Q: What does r2SCAN give for orthorhombic In2Sn2Sr3 [Immm]?
A: The elastic constant C44 is 14.9 GPa, the elastic constant C55 is 24.2 GPa and the elastic constant C66 is 27.0 GPa.

Q: What does r2SCAN give for orthorhombic Al8Ba3Mg3 [Immm]?
A: The mean atoms-in-molecules (AIM) charge on Ba is 1.07 e, the mean atoms-in-molecules (AIM) charge on Mg is 0.88 e and the mean atoms-in-molecules (AIM) charge on Al is -0.73 e.

Q: What does r2SCAN give for Mg3Ag4In [R-3m]?
A: The density of states at the Fermi level is 0.24 per eV per atom.

Q: What does r2SCAN give for monoclinic Au2PdPtSr8 [P2/m]?
A: The number of electrons in occupied 4d states per Pd atom is 9.8, the E_F-referenced center of mass of the occupied Pd 4d partial DOS is -2.80 eV, the number of electrons in occupied 5d states per Pt atom is 9.6, the E_F-referenced center of mass of the occupied Pt 5d partial DOS is -2.92 eV, the number of electrons in occupied 5d states per Au atom is 9.9 and the E_F-referenced center of mass of the occupied Au 5d partial DOS is -4.83 eV.

Q: What does r²SCAN+rVV10 give for monoclinic CrNbTe5 [P21/m]?
A: The density of states at the Fermi level is 0.16 per eV per atom.

Q: What does r2SCAN give for hexagonal LaNiSi [P-6m2]?
A: The reflectance at 450 nm is 40 %, the reflectance at 550 nm is 48 %, the reflectance at 633 nm is 52 % and the reflectance at 650 nm is 58 %.

Task: estimate the r2SCAN result for orthorhombic Ir5Sc6Sn [Immm].
Answer: number of electrons in occupied 3d states per Sc atom 1.9, E_F-referenced center of mass of the occupied Sc 3d partial DOS -3.01 eV, number of electrons in occupied 5d states per Ir atom 8.1, E_F-referenced center of mass of the occupied Ir 5d partial DOS -3.15 eV, number of electrons in occupied 5s states per Sn atom 1.4 and E_F-referenced center of mass of the occupied Sn 5s partial DOS -8.54 eV

Task: estimate the r2SCAN result for hexagonal Ni4RhTi [P6/mmm].
Answer: reflectance dip wavelength 480 nm and reflectance at the dip 62 %

Q: What does r²SCAN shifted to the HSE06 gap give for orthorhombic scandium(III) sulfide [Pnma]?
A: The long-wavelength index of refraction is 2.76, the ε_inf is 7.59, the index of refraction at 589 nm is 3.03, the long-wavelength birefringence is 0.106, the Δn at 589 nm is 0.145 and the direct optical absorption onset E_onset at 1 μm⁻¹ is 2.71 eV.

Q: What does r²SCAN+rVV10 give for K3Pr2DyTe6 [C2/m]?
A: The valence-band separation E_v1 − E_v2 is 0.00 eV.

Task: estimate the r2SCAN result for monoclinic CCoSc [C2/m].
Answer: abs(C_Q) for Co 38.5 MHz, highest nuclear quadrupole resonance frequency of cobalt 7.72 MHz, electric field gradient (EFG) V_zz at carbon nuclei 1.35 ×10²¹ V/m² and C-site field-gradient asymmetry parameter 0.54

Task: estimate the r²SCAN+rVV10 shifted to the HSE06 gap result for triclinic C9H6N6 [P-1].
Answer: long-wavelength index of refraction 1.87, ε_inf 3.48, index of refraction at 589 nm 1.93, long-wavelength birefringence 0.521, Δn at 589 nm 0.587 and Abbe coefficient 19

Q: What does r²SCAN shifted to the HSE06 gap give for monoclinic HfNa2S3 [C2/m]?
A: The long-wavelength index of refraction is 2.33, the ε_inf is 5.43, the index of refraction at 589 nm is 2.48, the long-wavelength birefringence is 0.120, the Δn at 589 nm is 0.166 and the Abbe coefficient is 11.

Task: estimate the r²SCAN+U+rVV10 result for triclinic F8Ge2V [P-1].
Answer: elastic constant C45 -3.9 GPa, elastic constant C46 1.6 GPa and elastic constant C56 -2.7 GPa

Task: estimate the r2SCAN result for orthorhombic Ba2CrN3 [Cmcm].
Answer: ρλ figure of merit along the worst transport axis 91.9 ×10⁻¹⁶ Ω m²

Q: What does r2SCAN give for orthorhombic AgEu [Pnma] (remark: metallic, and in good metals electrons carry most of the heat)?
A: The B/G ratio is 2.35, the speed of longitudinal sound waves is 2.75 km s⁻¹, the transverse speed of sound is 1.43 km s⁻¹, the Debye-averaged speed of sound is 1.61 km s⁻¹, the characteristic Debye temperature Θ is 156 K and the κ_L,min is 0.33 W m-1 K-1.

Task: estimate the r²SCAN+U+rVV10 result for orthorhombic Br6CuMn2 [Ibam].
Answer: abs(C_Q) for Mn 16.9 MHz and highest nuclear quadrupole resonance frequency of manganese 4.92 MHz

Q: What does r²SCAN+rVV10 shifted to the HSE06 gap give for (CH3NH3)2AgInBr6 [P-3]?
A: The long-wavelength index of refraction is 1.84, the ε_inf is 3.37, the index of refraction at 589 nm is 1.88, the long-wavelength birefringence is 0.034, the Δn at 589 nm is 0.035 and the Abbe coefficient is 29.

Q: What does r²SCAN+rVV10 give for Li2SrCeCl8 [P2/m]?
A: The distance to the convex hull is 73 meV/atom, the cohesive energy E_c is 3.99 eV per atom and the ρ is 2.75 g/cm^3.

Task: estimate the r²SCAN+rVV10 result for monoclinic Rb2SiTe3 [C2/m].
Answer: number of electrons in occupied 4p states per Rb atom 6.0, occupied Rb 4p band centre relative to the VBM -10.97 eV, number of electrons in occupied 3p states per Si atom 2.5, number of electrons in occupied 5s states per Te atom 1.8, occupied Te 5s band centre relative to the VBM -10.16 eV and number of electrons in occupied 5p states per Te atom 4.7

Task: estimate the r²SCAN+rVV10 result for orthorhombic FrLaMnTe3 [Cmcm].
Answer: E_form -1.36 eV per atom

Task: estimate the r2SCAN result for cubic AlMnPdPt [F-43m].
Answer: d_NN(Mn–Pd) 2.67 Å, d_NN(Mn–Pt) 2.67 Å and d_NN(Pd–Al) 2.67 Å

Task: estimate the r2SCAN result for tetragonal Pt9Ta2Zn [P4/mmm].
Answer: lightness (L*) 81, color coordinate a* 0.00, CIELAB yellow-blue coordinate b* -3 and metric chroma C*_ab 3

Q: What does r²SCAN+rVV10 give for orthorhombic C20H30Br2Th [Fmm2]?
A: The average volume per atom is 9.9 A^3/atom.

Task: estimate the r²SCAN+rVV10 result for tetragonal Br7Cs3Tl2 [I4/mmm].
Answer: real relative permittivity (n² − k²) at 633 nm 3.6 and optical dielectric constant (imaginary part, 633 nm) 0.65

Q: What does r2SCAN give for Na2RhH2F8 [C2/m]?
A: The d_NN(H–F) is 0.96 Å, the d_NN(Rh–F) is 1.90 Å and the d_NN(Na–F) is 2.35 Å.

Task: estimate the r2SCAN result for tetragonal AgAl2MgZn [I4mm].
Answer: density of states at the Fermi level 0.39 per eV per atom

Task: estimate the r²SCAN+rVV10 result for Ba6PdP [C2/m].
Answer: elastic constant C11 27.4 GPa, elastic constant C12 5.3 GPa, elastic constant C13 10.3 GPa, elastic constant C22 16.8 GPa, elastic constant C23 5.1 GPa and elastic constant C33 26.2 GPa

Q: What does r2SCAN give for hexagonal B4HfSc [P6/mmm]?
A: The lightness (L*) is 69, the color coordinate a* is 0.00, the CIELAB yellow-blue coordinate b* is -8 and the metric chroma C*_ab is 8.

Q: What does HSE06 give for triclinic Fe2O14P4Sr [P-1]?
A: The maximum absolute site-projected moment within Fe spheres is 4.10 Bohr magnetons.

Q: What does r2SCAN give for HgNiO [Cmmm]?
A: The average nickel spin moment with its induced spin polarisation included is 1.3 Bohr magnetons.

Task: estimate the r2SCAN result for monoclinic Mo2Ta5Ti5 [C2/m].
Answer: density of states at the Fermi level 1.19 per eV per atom